Task: estimate the HSE06 result for hexagonal ScVN₂ (P6₃/mmc, hexagonal).
Answer: theoretical E_g^dir 0.58 eV

Task: estimate the HSE06 result for trigonal Cs₂LiGaF₆ (P-3m1, trigonal).
Answer: theoretical E_g^dir 8.81 eV